formula, case, theory, remark, thermodynamically stable charge state with EF at the valence band maximum of amorphous HfO₂ [e], thermodynamically stable charge state for EF at the a-HfO₂ CBM [e]
interstitial H near the interface of amorphous HfO2 on amorphous Al2O3, "1.1 Å into the amorphous Al2O3 from interface 1, bonded to 1 O at charge +1, bonded to 1 Al + 1 Hf at charge -1", r²SCAN, one site in one model; shallow levels aren't counted; its depth differs with its charge, 1, -1
an O vacancy with added N near the interface of amorphous HfO2 on amorphous SiO2, 1.5 Å into the amorphous SiO2 from interface 1, HSE, one site in one model; shallow levels aren't counted, 1, -1